DFT results

LaPtGe3 [No. 107] (+1.5% [001] uniaxial strain) was studied in WC, where its near-Fermi-level density of states (DOS, window half-width ≈ 0.2 eV) equals 0.276 states/eV per atom. Within r2SCAN-L, CsRbZn2Bi2 [No. 99] is found to have a near-Fermi-level density of states (DOS, window half-width ≈ 0.2 eV) of 0.152 states/eV per atom. Ca2PtB [No. 160] was studied in r²SCAN, where its near-Fermi-level density of states (DOS, window half-width ≈ 0.2 eV) equals 0.769 states/eV per atom, its direction-averaged Drude plasma frequency equals 5.111 eV, its basal-plane Drude plasma energy ħω_p equals 5.943 eV, its Drude ħω_p (c-axis component) equals 2.779 eV, its ρ × λ (directional average) equals 12.20 10⁻¹⁶ Ω m² and its in-plane ρλ product equals 9.291 10⁻¹⁶ Ω m². MgZr3 [No. 139] ((001) biaxial strain, ε = +1.5%) was studied in BEEF-vdW (remark: doubtful: the average over energy may be far from the value at the Fermi level itself, and can even change the other way), where its near-Fermi-level density of states (DOS, window half-width ≈ 0.2 eV) equals 0.870 states/eV per atom. Within rVV10, SrSnC [No. 129] is found to have a near-Fermi-level density of states (DOS, window half-width ≈ 0.2 eV) of 0.353 states/eV per atom. Within vdW-DF3-opt2, YZn2Ga2 [No. 139] (at 1.5 gigapascals) is found to have a near-Fermi-level density of states (DOS, window half-width ≈ 0.2 eV) of 0.256 states/eV per atom. Within HISS, Cu2Al7 [P-31m] (remark: doubtful) is found to have a near-Fermi-level density of states (DOS, window half-width ≈ 0.2 eV) of 0.250 states/eV per atom. CoN [F-43m] was studied in LDA, where its near-Fermi-level density of states (DOS, window half-width ≈ 0.2 eV) equals 0.691 states/eV per atom and its Fermi-surface average of vF equals 5.123 10⁵ m/s. MnRhPtGa [No. 216] was studied in r²SCAN, where its near-Fermi-level density of states (DOS, window half-width ≈ 0.2 eV) equals 0.285 states/eV per atom, its Fermi-surface average of vF equals 6.866 10⁵ m/s, its DOS spin polarization near EF equals 38.92 % and its maximum local spin moment equals 4.035 Bohr magnetons. Ti3FeRh2 [No. 123] (with the lattice vectors of Zr3FeRh2) was studied in WC, where its near-Fermi-level density of states (DOS, window half-width ≈ 0.2 eV) equals 1.101 states/eV per atom, its DOS spin polarization near EF equals 13.21 % and its maximum local spin moment equals 1.679 Bohr magnetons. Within LAK, Zn2LaSi2 [P4/mmm] (on the lattice of Mg2LaSi2) is found to have a near-Fermi-level density of states (DOS, window half-width ≈ 0.2 eV) of 0.270 states/eV per atom. Within r²SCAN, AgAlTe2 [No. 166] is found to have a near-Fermi-level density of states (DOS, window half-width ≈ 0.2 eV) of 0.281 states/eV per atom, a Fermi-surface average of vF of 4.647 10⁵ m/s, a direction-averaged Drude plasma frequency of 2.383 eV, a basal-plane Drude plasma energy ħω_p of 2.247 eV, a Drude ħω_p (c-axis component) of 2.633 eV and a ρ × λ (directional average) of 44.84 10⁻¹⁶ Ω m². Within LDA, TaNb4N5 [No. 187] is found to have a near-Fermi-level density of states (DOS, window half-width ≈ 0.2 eV) of 0.115 states/eV per atom. Within WC, Cu2SnGeTe4 [No. 121] is found to have a near-Fermi-level density of states (DOS, window half-width ≈ 0.2 eV) of 0.540 states/eV per atom. Within HSE06, Sc2N [P63mc] (+3.6% biaxial strain in the (11-20) plane, other dimensions held) is found to have a near-Fermi-level density of states (DOS, window half-width ≈ 0.2 eV) of 0.567 states/eV per atom, a strain energy per atom of 31.08 meV per atom and a mean in-plane stress σ∥ (positive = tensile) of 7.932 GPa. RuNiCuAl3 [No. 38] was studied in r²SCAN, where its near-Fermi-level density of states (DOS, window half-width ≈ 0.2 eV) equals 0.497 states/eV per atom, its direction-averaged Drude plasma frequency equals 4.457 eV and its ρ × λ (directional average) equals 11.11 10⁻¹⁶ Ω m². Within HSE12s, YCu2GeSi [No. 107] is found to have a near-Fermi-level density of states (DOS, window half-width ≈ 0.2 eV) of 0.167 states/eV per atom. RbLiZnF6 [No. 149] (+0.75% [0001] uniaxial strain) was studied in HSE06, where its near-Fermi-level density of states (DOS, window half-width ≈ 0.2 eV) equals 0.852 states/eV per atom. Pd3Ge [No. 221] (with the lattice vectors of Pd3Sn) was studied in HSE06, where its near-Fermi-level density of states (DOS, window half-width ≈ 0.2 eV) equals 0.258 states/eV per atom and its Fermi-surface average of vF equals 2.763 10⁵ m/s. Within r²SCAN, YV2Al4 [No. 139] (with the lattice vectors of YNb2Al4) is found to have a near-Fermi-level density of states (DOS, window half-width ≈ 0.2 eV) of 0.575 states/eV per atom. Ta2CN [No. 156] was studied in AM05, where its near-Fermi-level density of states (DOS, window half-width ≈ 0.2 eV) equals 0.588 states/eV per atom and its Fermi-surface average of vF equals 3.439 10⁵ m/s. Within r2SCAN+SOC, In4NSb3 [P3m1] is found to have a near-Fermi-level density of states (DOS, window half-width ≈ 0.2 eV) of 0.150 states/eV per atom. Zn3Al [C2/m] (+2% biaxial strain in the (010) plane) was studied in PBEsol, where its near-Fermi-level density of states (DOS, window half-width ≈ 0.2 eV) equals 0.299 states/eV per atom. Within PBEsol, NiPtSb2 [P-3m1] is found to have a near-Fermi-level density of states (DOS, window half-width ≈ 0.2 eV) of 0.549 states/eV per atom, a Fermi-surface average of vF of 6.448 10⁵ m/s, a polycrystalline shear modulus in the Voigt-Reuss-Hill approximation of 44.95 GPa, a Young's modulus (Voigt–Reuss–Hill average) of 121.3 GPa, a single-crystal elastic constant C11 of 183.3 GPa and a single-crystal elastic constant C12 of 105.8 GPa.